Computed values

Mn$_7$Ga$_2$O$_6$ in C2/m / r2SCAN+rVV10 / density of states within about 0.4 eV of the Fermi energy 0.360 states/eV per atom / spin polarisation near the Fermi level 39.27 % / highest spin magnetic moment among all atomic sites 3.950 μB
Ba$_6$SSe$_3$Te$_2$ in C2/m / DFT-PBEsol / harmonic mean of the directional hole effective masses 0.438 m0
Cu$_3$AsTe$_4$ in Pmn2$_1$, +0.75% biaxial strain in the (001) plane / PBEsol+D3 / density of states within about 0.4 eV of the Fermi energy 0.497 states/eV per atom
In$_5$AlP$_2$As$_4$ in P4mm / TM (remark: doubtful: it includes the strain energy of another functional's geometry) / heat of formation -0.06 eV atom⁻¹